Computed values

Compound; Space group; Functional; Remark; Result
InCu₃; I4/mmm; DFT (PBEsol); -; lowest optical phonon at the zone centre (negative if imaginary) 107.1 cm⁻¹
ZnSiAsSb; Cc; hybrid DFT (HSE06); doubtful; electron effective mass 0.20 m_e